Computed values

Crystal & Symmetry & Functional & ε2 at 3 eV excluding the intraband (Drude) term & ε2 at 5 eV excluding the intraband (Drude) term \\
\hline
RbGa7 & R-3m & DFT (r2SCAN) & 23 & 4.6 \\